Calculated properties

At the transition-state theory on HSE06-D3(BJ)//r2SCAN+rVV10 level, the reaction F* + RuO4 → RuO4F* (bound by one of its O in the place of that F) on a-SiO₂ surface covered with fluorine at 4.1 atoms/nm² (surface cell area 1.45 nm², p = 10 Pa) (remark: r2SCAN+rVV10 missed its lab check on sticking probabilities; one patch of a glass that a learned potential made; the product can fall back, so it assumes a further step that takes 1 s; the product is barely a minimum; the saddle may be that of another motion; the slab has a lower form; with estimated vibrations) shows a log10(r_net / s⁻¹) per site at 150 °C, competing reactions neglected of -26.9, a log10(r_net / s⁻¹) per site at 250 °C, competing reactions neglected of -24.1, a log10(r_net / s⁻¹) per site at 350 °C, competing reactions neglected of -22.3 and a log10(r_net / s⁻¹) per site at 450 °C, competing reactions neglected of -20.9.
At the PBEsol on r2SCAN geometries level, Co migration by the interstitial mechanism in Zr (P63/mmc) (remark: not checked against measurements; a lower path may be missing; activation energies built on it missed their lab check) shows a diffusion barrier along [001] of 0.35 eV and an Em (3D) of 0.35 eV.
At the HSE06 ΔSCF on r2SCAN geometries level, a Zn atom (neighbours O at 1.90, 1.92, 2.02 and 2.15 Å; nearest metal Zn at 2.92 Å; 2.46 Å from the defect) at interstitial H (charge +1; as a hydroxyl; nearest metals Zn at 2.3 Å, Zn at 2.5 Å, Ga at 2.5 Å, In at 2.9 Å and Ga at 3.0 Å) in amorphous mixed oxide of indium, gallium and zinc in the atomic proportions 1:1:2 (remark: not checked against measurements; a learned potential made the glass; without the cell's charged background, about 0.2 eV higher per unit of positive charge) shows a zinc 2p core-level binding energy minus its mean value in the film without defects of 0.35 eV.
At the scalar-relativistic r2SCAN level, the N–P pair (neutral atoms, isolated) (for the lowest-energy unrestricted determinant found) shows a net number of unpaired spins at a separation of 0.8 Å of 0.00, a net number of unpaired spins at a separation of 0.9 Å of 0.00, a net number of unpaired spins at a separation of 1 Å of 0.00, a net number of unpaired spins at a separation of 1.1 Å of 0.00, a net number of unpaired spins at a separation of 1.2 Å of 0.00 and a net number of unpaired spins at a separation of 1.3 Å of 0.00.
According to r²SCAN, a titanium interstitial defect in wurtzite GaN (P6₃mc, hexagonal) (most stable configuration on the diffusion path) (remark: not checked against measurements) has a relaxation volume for q = +2, EF at the VBM of 15.2 Å3 and an Ω_rel for q = +2 with EF at the conduction-band minimum of 26.6 Å3.
At the r2SCAN+rVV10 level, the reaction MoCl5 → MoCl4* + Cl* at a full inhibitor layer of imidazole (bound by imidazole → C3H3N2* + ½ H2; 5.9 per nm²), less one molecule per cell, on pristine Mo(110) (1.54 nm² periodic slab model) (remark: not checked against measurements) shows a reaction energy with the products still adsorbed, referenced to the separated reactants of -4.13 eV.
At the r2SCAN with semicore states level, a Zn atom (bonded to 4 O at 1.88 to 2.13 Å) in amorphous mixed oxide of indium, gallium and zinc in the atomic proportions 2:1:2 (quenched sample no. 1, free of defects) (remark: such values missed their lab check; a learned potential made the glass; the sign means little, as η is near 1) shows a ⁶⁷Zn NQCC (C_Q) of 43.1 MHz.
At the HSE level, bromine at the oxygen position in bixbyite In₂O₃ (remark: a further charge may be stable; this method missed its lab check) shows a maximum stable charge state of 1 e and a q_min (lowest stable charge state) of 0.00 e.
According to PBE0-D3(BJ)//ωB97X-D3(BJ), the gas-phase reaction e + GeF₄(PH₃) → PH₃⁺ + GeF₄ + 2e (remark: not checked against measurements) has a thermodynamic threshold energy at 0 K of 9.87 eV.
At the HSE level, a Ge dangling bond (backed by three Ge) with added H near the interface of Al2O3 on Ge(001) (0.5 Å into the Ge from interface 2, the lower (001) face of Ge against Al2O3) (remark: one site in one model; a lower structure may be missing; not checked against measurements) shows a hydrogen binding energy at εF = ε_VBM(Ge), taking interstitial H at a depth of 6.8 Å in Ge as the reference (positive when binding is favourable) of 1.95 eV, an energy released on capture of an interstitial H atom from 6.8 Å inside the Ge with the Fermi level midway between the VBM and CBM of Ge of 2.02 eV and a binding energy relative to interstitial H at a depth of 6.8 Å in the Ge (positive if bound) with the Fermi level at the Ge conduction band minimum of 1.39 eV.
At the transition-state theory on r2SCAN+rVV10 level, the reaction [C4H7O]* + RuCp2 → C5H5* + [C4H7O]Ru(C5H5)* (RuCp2 = bis(cyclopentadienyl)ruthenium) at a full inhibitor layer of butanal (bound by butanal → C4H7O* + ½ H2; 5.6 per nm²) on bare TiN(100) slab (surface cell area 1.78 nm², p = 10 Pa) (remark: not checked against measurements; from a constrained structure, not a true saddle; the final products' energy is unknown; with estimated vibrations) shows a log10(r_net / s⁻¹) per site at 150 °C, competing reactions neglected of -60.9, a log10(r_net / s⁻¹) per site at 250 °C, competing reactions neglected of -49.2 and a log10(r_net / s⁻¹) per site at 350 °C, competing reactions neglected of -41.2.
At the TASK level, interstitial H near the Si₀.₅Ge₀.₅/Si(001) heterointerface, Si₀.₅Ge₀.₅ coherent with the Si substrate (interface 1, 8.1 Å into the Si₀.₅Ge₀.₅, charge-dependent bonding: 1 Ge + 1 Si (q = +1), 1 Si (q = -1)) (remark: one site in one model; shallow levels aren't counted) shows an equilibrium charge state with EF = E_VBM of Si₀.₅Ge₀.₅ of 1 e and a charge state with the lowest formation energy for EF at the CBM of Si₀.₅Ge₀.₅ of -1 e.